TiSnO3 [P21/m], electrons by r2SCAN+SOC → Seebeck coefficient at 900 K and a carrier concentration of 1e+18 cm⁻³ -832 uV/K, Seebeck coefficient at 900 K and a carrier concentration of 1e+19 cm⁻³ -633 uV/K, Seebeck coefficient at 900 K and a carrier concentration of 1e+20 cm⁻³ -435 uV/K, Seebeck coefficient at 900 K and a carrier concentration of 1e+21 cm⁻³ -240 uV/K
K2AuBi [Cmcm], holes by r2SCAN+SOC (remark: The undoped crystal's own electrons and holes change the coefficient by 10 μV/K or more up to 10¹⁸ per cm³ at 900 K, and the second set's often at heavier doping and lower temperature too. Those values hang on the gap, and on giving electrons and holes the same relaxation time. r2SCAN usually makes a gap too narrow. HSE06 gives these bands a gap of 1.28 eV) → Seebeck coefficient at 900 K and a carrier concentration of 1e+18 cm⁻³ 550 uV/K, Seebeck coefficient at 900 K and a carrier concentration of 1e+19 cm⁻³ 564 uV/K, Seebeck coefficient at 900 K and a carrier concentration of 1e+20 cm⁻³ 369 uV/K, Seebeck coefficient at 900 K and a carrier concentration of 1e+21 cm⁻³ 175 uV/K